DFT results

Formula	Space group	System	Method	Result
HfNb3Si4	Pm	-	PBEsol	density of states within about 0.2 eV of the Fermi level 0.526 states/eV per atom
Hf5C4N	R-3m	-	MACE-MPA-0 (machine-learned potential)	bulk modulus 279 GPa
Mn-Fe-Pd-Ni compound MnFePdNi	Cmmm	at 1.5 GPa	LDA	theoretical band gap 0.0 eV
rhombohedral AgBiSe2	R-3m	-	PBEsol	lowest optical phonon at the zone centre (negative if imaginary) 69.35 cm⁻¹